Simulation summary

monoclinic ZrO₂ (#14), Cᵢ, total magnetic moment 1 μB for q = +1 and 0 μB for q = 0 / HSE (remark: one charge is never the lowest (negative U); such values missed their lab check) / ΔE_rel at q = +1, initial geometry q = 0: 1.38 eV / Huang–Rhys factor S for relaxation in charge state +1 from the geometry of charge state 0: 27 / effective phonon frequency ħΩ for charge state +1 in the +1/0 configuration coordinate diagram: 46 meV / ΔE_rel at q = 0, initial geometry q = +1: 1.34 eV / Huang–Rhys factor S for relaxation in charge state 0 from the geometry of charge state +1: 23 / effective phonon frequency ħΩ for charge state 0 in the +1/0 configuration coordinate diagram: 55 meV
wurtzite AlN, Re_Al, spin-polarized, total moment 1 μB at charge state -1 and 0 μB at charge state -2, not the lowest-energy structure but a metastable one at charge state -1 / r²SCAN (remark: a lower electronic state was found; such values missed their lab check) / ΔE_rel at q = -1, initial geometry q = -2: 0.86 eV / Huang–Rhys factor S for relaxation in charge state -1 from the geometry of charge state -2: 30 / effective phonon frequency ħΩ for charge state -1 in the -1/-2 configuration coordinate diagram: 24 meV / ΔE_rel at q = -2, initial geometry q = -1: 0.89 eV / Huang–Rhys factor S for relaxation in charge state -2 from the geometry of charge state -1: 29 / effective phonon frequency ħΩ for charge state -2 in the -1/-2 configuration coordinate diagram: 25 meV
zinc blende GaP (#216), P_Ga, total magnetic moment 0 μB for q = +2 and 1 μB for q = +1 / HSE (remark: such values missed their lab check) / ΔE_rel at q = +2, initial geometry q = +1: 0.51 eV / Huang–Rhys factor S for relaxation in charge state +2 from the geometry of charge state +1: 18 / effective phonon frequency ħΩ for charge state +2 in the +2/+1 configuration coordinate diagram: 27 meV / ΔE_rel at q = +1, initial geometry q = +2: 0.30 eV / Huang–Rhys factor S for relaxation in charge state +1 from the geometry of charge state +2: 15 / effective phonon frequency ħΩ for charge state +1 in the +2/+1 configuration coordinate diagram: 19 meV
Si-I, Se_Si / DD-RSH-CAM (remark: unreliable, as a larger cell changes the relaxation energy greatly) / reorganization energy for electron capture by the q = +2 defect: 0.07 eV
4H-SiC, Fᵢ-Si_C associate, at the k site of the C sublattice, magnetization 1 μB (charge state +2) and 0 μB (charge state +1), metastable geometry in charge state +1 / HISS (remark: one charge is never the lowest (negative U); such values missed their lab check) / ΔE_rel at q = +2, initial geometry q = +1: 0.68 eV / Huang–Rhys factor S for relaxation in charge state +2 from the geometry of charge state +1: 16 / effective phonon frequency ħΩ for charge state +2 in the +2/+1 configuration coordinate diagram: 38 meV / ΔE_rel at q = +1, initial geometry q = +2: 0.90 eV / Huang–Rhys factor S for relaxation in charge state +1 from the geometry of charge state +2: 17 / effective phonon frequency ħΩ for charge state +1 in the +2/+1 configuration coordinate diagram: 48 meV
polar orthorhombic HfO₂ (#29), Mg_Hf, spin-polarized, total moment 1 μB at charge state +1 and 0 μB at charge state 0, not the lowest-energy structure but a metastable one at charge state 0 / HISS (remark: the same atoms are lower as another defect; such values missed their lab check) / ΔE_rel at q = +1, initial geometry q = 0: 1.50 eV / Huang–Rhys factor S for relaxation in charge state +1 from the geometry of charge state 0: 43 / effective phonon frequency ħΩ for charge state +1 in the +1/0 configuration coordinate diagram: 31 meV / ΔE_rel at q = 0, initial geometry q = +1: 1.58 eV / Huang–Rhys factor S for relaxation in charge state 0 from the geometry of charge state +1: 41 / effective phonon frequency ħΩ for charge state 0 in the +1/0 configuration coordinate diagram: 34 meV
beta-Ga2O3 (C2/m), N on O's site next to interstitial H, on the O site with 3 Ga neighbours at a mean 1.87 Å, net spin 1 μB at charge +1 and 0 μB at charge 0, in a metastable form at charge +1 / HSE (remark: one charge is never the lowest (negative U); from an extrapolated curve; such values missed their lab check) / ΔE_rel at q = +1, initial geometry q = 0: 0.90 eV / Huang–Rhys factor S for relaxation in charge state +1 from the geometry of charge state 0: 26
rhombohedral perovskite AlLaO₃, V_Al, total magnetic moment 1 μB for q = -2 and 0 μB for q = -3 / DD-r2SCAN (remark: one charge is never the lowest (negative U); such values missed their lab check) / ΔE_rel at q = -2, initial geometry q = -3: 0.98 eV / Huang–Rhys factor S for relaxation in charge state -2 from the geometry of charge state -3: 30 / effective phonon frequency ħΩ for charge state -2 in the -2/-3 configuration coordinate diagram: 26 meV / ΔE_rel at q = -3, initial geometry q = -2: 1.54 eV / Huang–Rhys factor S for relaxation in charge state -3 from the geometry of charge state -2: 46 / effective phonon frequency ħΩ for charge state -3 in the -2/-3 configuration coordinate diagram: 29 meV
rock salt MgO, Re_Mg, total magnetic moment 1 μB for q = +4 and 2 μB for q = +3 / r²SCAN (remark: an unsure charge correction; one charge would lose its carrier to a band; such values missed their lab check) / ΔE_rel at q = +4, initial geometry q = +3: 0.95 eV / Huang–Rhys factor S for relaxation in charge state +4 from the geometry of charge state +3: 12 / effective phonon frequency ħΩ for charge state +4 in the +4/+3 configuration coordinate diagram: 73 meV / ΔE_rel at q = +3, initial geometry q = +4: 1.04 eV / Huang–Rhys factor S for relaxation in charge state +3 from the geometry of charge state +4: 13 / effective phonon frequency ħΩ for charge state +3 in the +4/+3 configuration coordinate diagram: 72 meV
ZrHfO₄ (#7), Hᵢ-F_O associate, O site, 1 Hf + 2 Zr neighbours at a mean 2.11 Å, net moment 1 μB at charge +1 and 0 μB at charge 0, metastable form at charge 0 / r²SCAN (remark: one charge is never the lowest (negative U); such values missed their lab check) / ΔE_rel at q = +1, initial geometry q = 0: 1.18 eV / Huang–Rhys factor S for relaxation in charge state +1 from the geometry of charge state 0: 46 / effective phonon frequency ħΩ for charge state +1 in the +1/0 configuration coordinate diagram: 21 meV / effective phonon frequency ħΩ for charge state 0 in the +1/0 configuration coordinate diagram: 24 meV
alpha-Al₂O₃, V_O-Ge_Al associate, total magnetic moment 1 μB for q = 0 and 0 μB for q = -1 / r²SCAN (remark: such values missed their lab check) / ΔE_rel at q = 0, initial geometry q = -1: 1.25 eV / Huang–Rhys factor S for relaxation in charge state 0 from the geometry of charge state -1: 21 / effective phonon frequency ħΩ for charge state 0 in the 0/-1 configuration coordinate diagram: 50 meV / ΔE_rel at q = -1, initial geometry q = 0: 1.26 eV / Huang–Rhys factor S for relaxation in charge state -1 from the geometry of charge state 0: 20 / effective phonon frequency ħΩ for charge state -1 in the 0/-1 configuration coordinate diagram: 52 meV
β-Si3N4 (P63/m), Tc on Si's site, net spin 2 μB at charge -5 and 1 μB at charge -6 / HISS (remark: an unsure charge correction; such values missed their lab check) / ΔE_rel at q = -5, initial geometry q = -6: 0.79 eV / Huang–Rhys factor S for relaxation in charge state -5 from the geometry of charge state -6: 13 / effective phonon frequency ħΩ for charge state -5 in the -5/-6 configuration coordinate diagram: 53 meV / ΔE_rel at q = -6, initial geometry q = -5: 0.80 eV / Huang–Rhys factor S for relaxation in charge state -6 from the geometry of charge state -5: 12 / effective phonon frequency ħΩ for charge state -6 in the -5/-6 configuration coordinate diagram: 55 meV